First-principles data

Q: What does detailed balance with unit sticking on RPBE//rev-vdW-DF2 give for MoH2Cp2 adsorbed on Mo/Si-terminated tetragonal MoSi2(110) (remark: the same calculation in rev-vdW-DF2 missed its lab check on binding energies)?
A: The base-10 logarithm of the desorption rate constant in s⁻¹ at 200 °C is 8.8, the base-10 logarithm of the desorption rate constant in s⁻¹ at 300 °C is 10.3 and the base-10 logarithm of the desorption rate constant in s⁻¹ at 400 °C is 11.3.

Task: estimate the detailed balance with unit sticking on rev-vdW-DF2 result for AlCpI2 adsorbed on Al-terminated NiAl(100) (remark: this method missed its lab check on binding energies; an adsorbate's ring lies on the surface, and has nearly left its metal).
Answer: base-10 logarithm of the desorption rate constant in s⁻¹ at 200 °C -17.8, base-10 logarithm of the desorption rate constant in s⁻¹ at 300 °C -11.3 and base-10 logarithm of the desorption rate constant in s⁻¹ at 400 °C -6.7